formula  space group  theory  result
At$_{6}$Cs$_{2}$GdNa  Fm$\bar{3}$m  r2SCAN+rVV10  principal component of the electric field gradient at the cesium site 0.00 ×10²¹ V/m²; principal component of the electric field gradient at the sodium site 0.00 ×10²¹ V/m²; principal component of the electric field gradient at the gadolinium site 0.00 ×10²¹ V/m²; principal component of the electric field gradient at the astatine site 26.9 ×10²¹ V/m²; asymmetry parameter η of the At EFG tensor 0.00
orthorhombic NdPrLa₂O₄Se₃  Amm2  DFT (r2SCAN)  principal component of the electric field gradient at the lanthanum site 8.84 ×10²¹ V/m²; asymmetry parameter η of the La EFG tensor 0.09; La quadrupolar coupling magnitude 44.0 MHz; highest La NQR frequency 9.43 MHz
Hg$_{2}$Se$_{2}$U  C2/m  r2SCAN+rVV10  principal component of the electric field gradient at the selenium site 1.18 ×10²¹ V/m²; asymmetry parameter η of the Se EFG tensor 0.69
Ir$_{6}$MgP$_{4}$  P$\bar{6}$m2  DFT (r2SCAN)  principal component of the electric field gradient at the magnesium site -0.18 ×10²¹ V/m²; asymmetry parameter η of the Mg EFG tensor 0.00; Mg quadrupolar coupling magnitude 0.844 MHz; highest Mg NQR frequency 0.253 MHz
CsCuF$_{6}$  R$\bar{3}$m  DFT (r2SCAN)  principal component of the electric field gradient at the cesium site -4.54 ×10²¹ V/m²; asymmetry parameter η of the Cs EFG tensor 0.00; Cs quadrupolar coupling magnitude 0.376 MHz; highest Cs NQR frequency 0.081 MHz; principal component of the electric field gradient at the copper site 0.23 ×10²¹ V/m²; asymmetry parameter η of the Cu EFG tensor 0.00
CaIr2Ga9  P6/mmm  DFT (r2SCAN)  principal component of the electric field gradient at the calcium site -0.48 ×10²¹ V/m²; asymmetry parameter η of the Ca EFG tensor 0.00; Ca quadrupolar coupling magnitude 0.473 MHz; highest Ca NQR frequency 0.101 MHz
CrFe$_{3}$Ni$_{12}$  P4/mmm  DFT (r2SCAN)  principal component of the electric field gradient at the chromium site -0.69 ×10²¹ V/m²; asymmetry parameter η of the Cr EFG tensor 0.00; Cr quadrupolar coupling magnitude 2.52 MHz; highest Cr NQR frequency 1.26 MHz
Ag$_{3}$Cs$_{2}$F$_{12}$Na  R$\bar{3}$  DFT (r2SCAN)  principal component of the electric field gradient at the cesium site 2.36 ×10²¹ V/m²; asymmetry parameter η of the Cs EFG tensor 0.00; Cs quadrupolar coupling magnitude 0.196 MHz; highest Cs NQR frequency 0.042 MHz; principal component of the electric field gradient at the sodium site -0.54 ×10²¹ V/m²; asymmetry parameter η of the Na EFG tensor 0.00
CsO$_{8}$PdRu$_{2}$  C2/m  DFT (r2SCAN)  principal component of the electric field gradient at the cesium site -10.7 ×10²¹ V/m²; asymmetry parameter η of the Cs EFG tensor 0.51; Cs quadrupolar coupling magnitude 0.888 MHz; highest Cs NQR frequency 0.185 MHz; principal component of the electric field gradient at the ruthenium site 5.66 ×10²¹ V/m²; asymmetry parameter η of the Ru EFG tensor 0.65
URhGe  Pnma  DFT (r2SCAN)  principal component of the electric field gradient at the rhodium site 10.9 ×10²¹ V/m²; asymmetry parameter η of the Rh EFG tensor 0.32; principal component of the electric field gradient at the germanium site 6.92 ×10²¹ V/m²; asymmetry parameter η of the Ge EFG tensor 0.00; Ge quadrupolar coupling magnitude 32.8 MHz; highest Ge NQR frequency 5.47 MHz
GeHfMn  I4/mmm  DFT (r2SCAN)  principal component of the electric field gradient at the hafnium site -7.29 ×10²¹ V/m²; asymmetry parameter η of the Hf EFG tensor 0.00; Hf quadrupolar coupling magnitude 594 MHz; highest Hf NQR frequency 127 MHz; principal component of the electric field gradient at the manganese site -1.30 ×10²¹ V/m²; asymmetry parameter η of the Mn EFG tensor 0.56
Cu$_{2}$PtSn$_{4}$  R$\bar{3}$m  DFT (r2SCAN)  principal component of the electric field gradient at the copper site -2.69 ×10²¹ V/m²; asymmetry parameter η of the Cu EFG tensor 0.00; Cu quadrupolar coupling magnitude 14.3 MHz; highest Cu NQR frequency 7.15 MHz